pristine W(110), bis(diethylamino)silane adsorbed on a full inhibitor layer of butanethiol (bound by BuSH → C4H9S* + ½ H2; 6.1 per nm²), less one molecule per cell,, 1.48 nm² cell | transition-state theory on optB88-vdW//r²SCAN+rVV10 (remark: not checked against measurements; the reference layer relaxed to a lower form; with estimated vibrations) | log10(k_des/s⁻¹) for molecular desorption at 150 °C 10.0 | log10(k_des/s⁻¹) for molecular desorption at 250 °C 11.7 | log10(k_des/s⁻¹) for molecular desorption at 350 °C 12.9
OH-terminated amorphous HfO2 (6.7 OH nm⁻²), reaction [C6H6N]* + Hf(NO3)4 → NO3* + [C6H6N]Hf(NO3)3 at a full inhibitor layer of aniline (bound by aniline + OH* → C6H6N* + H2O; 4.2 per nm²), 1.19 nm² cell, gas at 10 Pa | transition-state theory on optB88-vdW//r²SCAN+rVV10 (remark: not checked against measurements; from a constrained structure, not a true saddle; one patch of a glass that a learned potential made; the true top may be higher; with estimated vibrations) | log10 of the forward rate constant from the adsorbed state (s⁻¹) at 250 °C -4.0 | log10(k_rev/s⁻¹) at 250 °C -4.2 | decadic logarithm of the reaction probability per incident molecule at 250 °C -16.1
pristine Cu(111), reaction Ru(tmm)(CO)3 → Ru(tmm)(CO)2* + CO* (Ru(tmm)(CO)3 = tricarbonyl(trimethylenemethane)ruthenium) at a full inhibitor layer of HCOOH (bound by HCOOH → CHO2* + ½ H2; 6.7 per nm²), less one molecule per cell,, 1.48 nm² cell, gas at 10 Pa | transition-state theory on rev-vdW-DF2//r²SCAN+rVV10 (remark: not checked against measurements; from a constrained structure, not a true saddle; the inhibitors move aside, over an unknown barrier; the top may be a constrained point on the way into the layer; with estimated vibrations) | log10 of the forward rate constant from the adsorbed state (s⁻¹) at 250 °C -1.4
model native oxide of Mo: a-MoO3, 4.1 OH nm⁻², MoCl5 adsorbed on a full inhibitor layer of bis(dimethylamino)dimethylsilane (bound by SiMe2(NMe2)2 + H* → SiC4H12N* + C2H7N; 2.0 per nm²), 1.46 nm² cell, gas at 10 Pa | transition-state theory on rev-vdW-DF2//r²SCAN+rVV10 (remark: not checked against measurements; a structure isn't fully relaxed; one patch of a glass that a learned potential made; with estimated vibrations) | log10 θ_mol,eq (fractional, non-reactive) at 400 °C -9.4